First-principles data

compound & system & method & remark & result \\
\hline
added Ru atom in a-AlN & for q = +2, averaged over cells with only the lowest-energy site of each counted & DFT-r2SCAN & a learned potential made the glass & Bader charge of Ru 0.38 e \\
bare Ru(0001) & surface Ru atom (bonded to 9 Ru, and to 2 C of the adsorbate; 0.1 Å above the adsorbate-free surface's top heavy atom) beside intact adsorbed 2,2,6,6-tetramethyl-3,5-heptanedione (enol), coverage 0.63 per nm² & r2SCAN on r2SCAN+rVV10 geometries & - & ground-state Bader charge of Ru 0.08 e; atoms-in-molecules (AIM) charge on Ru with the core vacancy present and its charge counted -0.22 e \\
bare monoclinic HfO2(001) & Ru atom (bonded to 10 C) of intact adsorbed RuCp2, coverage 0.95 per nm² & r2SCAN on r2SCAN+rVV10 geometries & the surface is metastable, as it has a lower form; a bond of the surface opens & ground-state Bader charge of Ru 0.62 e; atoms-in-molecules (AIM) charge on Ru with the core vacancy present and its charge counted 0.38 e; Bader electron gain ΔN of the adsorbate in response to core ionization (overestimates the transferred charge) 0.12 \\
SiO$_2$(101) (α-cristobalite, single SiOH: 4.9 nm⁻²) & Ru atom (in C5H5O3Ru; bonded to 3 C, and to 2 O of the surface) of the adsorbed product of the step O-Ru(C5H5)* + O3 → O-Ru(C5H5O3)* (earlier: RuCp2 binds at O-H and loses Cp as CpH), coverage 0.61 × 10¹⁴ cm⁻² & r2SCAN on r2SCAN+rVV10 geometries & the product may have lower forms & ground-state Bader charge of Ru 0.91 e; atoms-in-molecules (AIM) charge on Ru with the core vacancy present and its charge counted 0.77 e; local spin magnetic moment on Ru in the ground state 1.80 μ_B; local spin moment m$_s$(Ru) with the core hole present 1.31 μ_B; Bader electron gain ΔN of the adsorbate in response to core ionization (overestimates the transferred charge) 0.41 \\